Computed values

| compound | space group | functional | remark | mixing energy relative to Pt₂Se₃Te and Pt₂S₃Te in the Cm structure [meV per atom] |
|---|---|---|---|---|
| Pt2SeS2Te | P1 | optB88-vdW | doubtful: it includes the strain energy of another functional's geometry | 11.21 |
| Pt₄SeS₅Te₂ | P1 | BEEF-vdW | doubtful: it includes the strain energy of another functional's geometry | 6.656 |